First-principles data

According to HSE06 at r2SCAN's lattice, substitutional N on the O site paired with substitutional Sc on the Hf site (NO–ScHf) in ferroelectric orthorhombic hafnium oxide (defect charge 0, O site with CN = 3, C1 point symmetry) has a bond length N-O (at the defect) of 1.493 Å.